compound	system	method	remark	ν̃_harm [cm-1]
α-cristobalite SiO2(101) with a single-silanol density of 4.9 nm⁻²	band of the B-O stretch of O bonded to B and Si (mixed with the B-O stretch of O bonded to B and Hf; one mode per cell) at the reacting site after the step B-O-H* + HfCl4 → B-O-HfCl3* + HCl (earlier: BCl3 binds at O-H and loses Cl as HCl, then H2O replaces the grafted group's Cl with OH, releasing HCl (twice)), 1.6 nm² cell	GGA-PBEsol	such values missed their lab check in r2SCAN+rVV10; the product may have lower forms	1447